Compound; Space group; Case; Method; Remark; Total magnetic moment per cell [Bohr magnetons]; Maximum spin magnetic moment on a single atom [Bohr magnetons]
F8SnSr2; C2/m, no. 12; Sb substituting for Sn, 1/4 substitution; r2SCAN+rVV10; -; 1; 0.223
Cs5CuSb2; R-3m, no. 166; neutral missing Sb atom, 32-atom supercell; DFT-LDA; doubtful; 0.499; 0.132